Calculated properties

* reaction Ti(CH3CH(CH3)O)2* → Ti(CH3CH(CH3)O)(CH3C(CH3)O)* + H* on Si-terminated C49-TiSi2(021) (axes a < c < b): optB88-vdW//rev-vdW-DF2 (remark: the same calculation in rev-vdW-DF2 missed its lab check; the surface itself rearranges; the barrier may be too low, as DFT didn't follow the whole path; the saddle is mainly another motion than the bond's breaking) energy barrier for the surface reaction from the adsorbed initial state 1.26 eV
* Mg-substituted polar orthorhombic HfO2 with Mg on 3.12% of cation sites and 1.56% of the O sites vacant to compensate it, (111) film at -3% biaxial strain, one quasi-random Hf31MgO63 cell, single domain, axis 1 the long one and 3 along the polarization as counted from fluorite: r2SCAN (remark: not checked against measurements) effective d33 of a film clamped by its substrate, along the film normal -3.63 pm/V